Simulation summary

[MACE-MPA-0 (machine-learned potential)] rhombohedral In2Ga3As3Sb2 (space group R3m), with the lattice vectors of In2Ga3P3Sb2: softest optical mode frequency at q = 0 (negative if unstable) = 25.37 cm⁻¹
[r2SCAN meta-GGA] tetragonal TiTa2Mo (space group P4/mmm): ρλ figure of merit for basal-plane transport = 5.225 10⁻¹⁶ Ω m², bulk resistivity × MFP, c direction = 9.612 10⁻¹⁶ Ω m²
[DFT-LDA] CsH2N (space group Cm): softest optical mode frequency at q = 0 (negative if unstable) = 71.11 cm⁻¹
[DFT-LDA] trigonal Sc2Se (space group P-3m1): density of states within about 0.2 eV of the Fermi energy = 1.260 states/eV per atom, Fermi-surface average of vF = 1.819 10⁵ m/s
[MS-PBEl] orthorhombic AgGaTeS (space group I212121): effective mass of electrons = 0.11 m₀
[PET-OMat-S (machine-learned potential)] Ag2ZnGeTe4 (space group I-42m): incompressibility = 39 GPa
[HISS] AuNi3 (space group Pm-3m), on the lattice of AuCu3 (remark: without LO-TO splitting): highest phonon wavenumber at q = 0 (without LO–TO splitting) = 230 cm⁻¹
[DFT (PBEsol)] tetragonal Al4PAs2Sb (space group I-42m), under uniaxial strain of +2% in the [100] direction (remark: without LO-TO splitting): highest phonon wavenumber at q = 0 (without LO–TO splitting) = 403 cm⁻¹
[r²SCAN+D3(BJ)-ATM] rhombohedral CdZn2In2O6 (space group R3m), under biaxial strain of +3% in the (11-20) plane: theoretical smallest direct gap = 0.673 eV
[DFT (PBEsol)] RbK3Zn2As2H2 (space group Pm), -2.4% uniaxial strain along [001]: strain energy per atom = 0.973 meV/atom, tension-positive uniaxial stress = -0.499 GPa
[DFT (PBEsol)] rhombohedral Hg3CdSe2Te2 (space group R3m): V/N = 31.5 Å³/atom
[r2SCAN meta-GGA] orthorhombic CoPt2Cu3 (space group Cmcm): total magnetic moment per atom = 0.37 μ_B/atom
[v2-sregTM] CrSeTe (space group P3m1): density of states within about 0.2 eV of the Fermi energy = 0.499 states/eV per atom, Fermi-surface average of vF = 4.773 10⁵ m/s, spin polarization near the Fermi level = 43.58 %, largest local magnetic moment (spin contribution) = 2.799 Bohr magnetons
[DFT (PBEsol)] monoclinic Hf2Ti4C3N (space group C2): formation enthalpy = -1.06 eV per atom
[r2SCAN meta-GGA] CaMg5P4 (space group P-3m1), +2.4% biaxial strain in the (0001) plane, other dimensions held: softest optical mode frequency at q = 0 (negative if unstable) = 81.13 cm⁻¹, relative permittivity εr (electronic contribution, averaged over directions) = 7.477, static refractive index n(0) averaged over directions = 2.735, refractive index difference ne − no = 0.059
[MACE-MPA-0 (machine-learned potential)] monoclinic Mg2Si2PSbAs2 (space group C2), under biaxial strain of +3% in the (001) plane: V/N = 25.4 Å³/atom